Compound & Method & Result \\
\hline
orthorhombic BeSiN$_2$(010) on top of monoclinic HfO$_2$(10-1) & r2SCAN+rVV10 with HSE06 band edges & valence band lineup (BeSiN$_2$ measured from HfO$_2$) 1.18 eV; conduction band lineup (BeSiN$_2$ measured from HfO$_2$) 2.01 eV \\
junction between GaAsSb (Sb content 25%) and AlAs, pseudomorphic on GaAs$_{0.6}$P$_{0.4}$(001) & HSE06 + spin-orbit coupling & conduction band lineup (AlAs measured from GaAs$_{0.75}$Sb$_{0.25}$) -0.173 eV; valence band lineup (GaAs$_{0.75}$Sb$_{0.25}$ measured from AlAs) 1.02 eV; theoretical band gap of GaAs$_{0.75}$Sb$_{0.25}$ 0.990 eV; theoretical band gap of AlAs 1.84 eV \\